compound & symmetry & case & theory & E_strained − E_unstrained [meV/atom] & uniaxial stress (tension positive) [GPa] \\
\hline
Ni4PtPd2Fe & P4mm, #99 & under uniaxial strain of +2.25% in the [001] direction & MACE-MPA-0 (machine-learned potential) & 2.795 & 3.180 \\